Within vdW-DF-cx, the (100) surface of YNi2SiP in I4mm (7.7 Å film) is found to have a vacuum work function of 3.9 eV.
Within r2SCAN+D3(BJ), the (110) Rh5V4 surface in I4/mmm (11.3 Å slab) is found to have a vacuum work function of 4.6 eV.